Task: estimate the DFT (LDA) result for Zn₂GeSe₄ (I4̄2m).
Answer: mean atomic volume 23 Å3/atom

Q: What does DFT-PBEsol give for NbSiC2 (P63mc)?
A: The mean atomic volume is 12 Å3/atom.

Task: estimate the PET-OMAD-S (machine-learned potential) result for Cs2CdPbBr6 (Fm-3m).
Answer: mean atomic volume 36 Å3/atom

Task: estimate the DFT (r2SCAN) result for Ga₂Al₂SbAs₃ (P3m1) (2:2 superlattice).
Answer: mean atomic volume 24 Å3/atom